First-principles data

Al3Sc in Pm-3m, interstitial S, under 1 bar each of H2S and H2, if no compound forms; r2SCAN (remark: not checked against measurements); log₁₀ c_eq (dissolved S atoms per host atom, T = 100 °C): -32.3; log₁₀ c_eq (dissolved S atoms per host atom, T = 400 °C): -18.7; log₁₀ c_eq (dissolved S atoms per host atom, T = 800 °C): -12.2